| crystal | symmetry | case | functional | remark | result | experimental value |
|---|---|---|---|---|---|---|
| SiGe | P-3m1 | uniaxial [0001] strain of -3% | DFT-PBEsol | - | minimum optical phonon frequency ω_min at the Γ point (imaginary modes negative) 56.22 cm^-1 | - |
| Mg2TlAlBr8 | Cmmm | - | PET-MAD-S 1.6 (machine-learned potential) | - | minimum optical phonon frequency ω_min at the Γ point (imaginary modes negative) -140.0 cm^-1 | - |
| NbSn2S6 | P-3m1 | at 2 GPa | rVV10 | - | minimum optical phonon frequency ω_min at the Γ point (imaginary modes negative) 31.76 cm^-1 | - |
| MoSe2 | - | 2D slab, uniaxial Δa/a0 = +0.5%, with a the shortest lattice vector | Stillinger-Weber (force field) | - | minimum optical phonon frequency ω_min at the Γ point (imaginary modes negative) 166.6 cm^-1 | - |
| PbSb2O6-type SrSb2O6 | P-31m | -3.6% biaxial strain parallel to (0001), zero out-of-plane strain | DFT-PBE | - | minimum optical phonon frequency ω_min at the Γ point (imaginary modes negative) 138.1 cm^-1; mean electronic dielectric constant ε∞ 3.384; directionally averaged long-wavelength refractive index 1.840; linear birefringence (e-ray index minus o-ray index) -0.142 | - |
| Sr3SiSe | P3m1 | - | MACE-MPA-0 (machine-learned potential) | - | minimum optical phonon frequency ω_min at the Γ point (imaginary modes negative) 38.51 cm^-1 | - |
| beta-Li3N | P63/mmc | - | MACE-MPA-0 (machine-learned potential) | - | minimum optical phonon frequency ω_min at the Γ point (imaginary modes negative) 237.2 cm^-1 | - |
| NiSi | Pmmn | uniaxial [001] strain of -3% | DFT (r2SCAN) | - | minimum optical phonon frequency ω_min at the Γ point (imaginary modes negative) 194.0 cm^-1 | - |
| TaNbC2 | P4/mmm | - | PET-OMAD-S (machine-learned potential) | - | minimum optical phonon frequency ω_min at the Γ point (imaginary modes negative) 132.1 cm^-1 | - |
| GaAlAsSb | R3m | cell parameters taken from GaAlPSb | DFT-PBE | - | minimum optical phonon frequency ω_min at the Γ point (imaginary modes negative) 49.79 cm^-1 | - |
| beta-quartz SiO2 | - | - | rigid-ion Morse (force field) | - | minimum optical phonon frequency ω_min at the Γ point (imaginary modes negative) -75.83 cm^-1 | - |
| Ge3Si | P63mc | - | DFT (r2SCAN) | - | minimum optical phonon frequency ω_min at the Γ point (imaginary modes negative) 55.44 cm^-1 | - |
| WMo2 | P-3m1 | +2.4% axial strain along [0001] at fixed cross-section | PET-OMAD-S (machine-learned potential) | - | minimum optical phonon frequency ω_min at the Γ point (imaginary modes negative) 173.9 cm^-1 | - |
| YHf2Zr | Pmm2 | +3.6% axial strain along [001] at fixed cross-section | PET-MAD-S 1.6 (machine-learned potential) | - | minimum optical phonon frequency ω_min at the Γ point (imaginary modes negative) 70.06 cm^-1 | - |
| IrCu | P-1 | - | PET-OMAD-S (machine-learned potential) | - | minimum optical phonon frequency ω_min at the Γ point (imaginary modes negative) 31.24 cm^-1 | - |
| CaTiO3 | Pm-3m | cell parameters taken from SrTiO3 | DFT-PBE | - | minimum optical phonon frequency ω_min at the Γ point (imaginary modes negative) -181.2 cm^-1; mean electronic dielectric constant ε∞ 6.407 | unstrained CaTiO3 (Pnma): electronic permittivity 6 (from n squared) |
| CuZn3O4 | C2/m | - | DFT (LDA) | - | minimum optical phonon frequency ω_min at the Γ point (imaginary modes negative) 25.59 cm^-1 | - |
| hcp Co | P63/mmc | +2.4% biaxial strain in the (0001) plane | SevenNet-0 (machine-learned potential) | - | minimum optical phonon frequency ω_min at the Γ point (imaginary modes negative) 130.5 cm^-1 | - |
| Cd2SSe | P3m1 | +1.5% biaxial strain parallel to (0001) | PBE+D4 | - | minimum optical phonon frequency ω_min at the Γ point (imaginary modes negative) 31.16 cm^-1 | - |
| Al2AsSb | P3m1 | -3% biaxial strain parallel to (0001) | PET-OMat-S (machine-learned potential) | - | minimum optical phonon frequency ω_min at the Γ point (imaginary modes negative) 53.99 cm^-1 | - |
| Cu2Nb3S6Te | Amm2 | - | PET-OMAD-S (machine-learned potential) | - | minimum optical phonon frequency ω_min at the Γ point (imaginary modes negative) 40.54 cm^-1 | - |
| KSrTiBiO6 | F-43m | - | SevenNet-0 (machine-learned potential) | - | minimum optical phonon frequency ω_min at the Γ point (imaginary modes negative) -110.1 cm^-1 | - |
| Pb3Zn3SSe5 | P3m1 | - | PET-OMAD-S (machine-learned potential) | - | minimum optical phonon frequency ω_min at the Γ point (imaginary modes negative) -25.52 cm^-1 | - |
| TaSi5C6 | P3m1 | - | PET-OMat-S (machine-learned potential) | - | minimum optical phonon frequency ω_min at the Γ point (imaginary modes negative) 73.29 cm^-1 | - |
| Cr3Si-type Mo3Os | - | +2.4% biaxial strain parallel to (001) | PET-OMat-S (machine-learned potential) | - | minimum optical phonon frequency ω_min at the Γ point (imaginary modes negative) 99.57 cm^-1 | - |
| In4P2AsSb | P-4m2 | at 8 GPa | MACE-MPA-0 (machine-learned potential) | - | minimum optical phonon frequency ω_min at the Γ point (imaginary modes negative) 35.11 cm^-1 | - |
| Au2ClBr | I4_1md | - | SevenNet-0+D3(BJ) (machine-learned potential) | - | minimum optical phonon frequency ω_min at the Γ point (imaginary modes negative) 27.59 cm^-1 | - |
| PbMgS2 | R-3m | - | PET-MAD-S 1.6 (machine-learned potential) | - | minimum optical phonon frequency ω_min at the Γ point (imaginary modes negative) 81.25 cm^-1 | - |
| ZnSnPAs | Pmm2 | - | DFT-PBE | - | minimum optical phonon frequency ω_min at the Γ point (imaginary modes negative) 65.85 cm^-1 | - |
| NbWMo2S8 | P-6m2 | - | GFN1-xTB (tight binding) | doubtful: it relaxed to a cell whose proportions differ from the given one's by over 8% | minimum optical phonon frequency ω_min at the Γ point (imaginary modes negative) 10.24 cm^-1 | - |
| cubic perovskite CsCdF3 | Pm-3m | - | PET-OMat-S (machine-learned potential) | - | minimum optical phonon frequency ω_min at the Γ point (imaginary modes negative) 75.09 cm^-1 | - |
| CdZnS2 | P3m1 | - | PET-MAD-S 1.6 (machine-learned potential) | - | minimum optical phonon frequency ω_min at the Γ point (imaginary modes negative) 52.04 cm^-1 | - |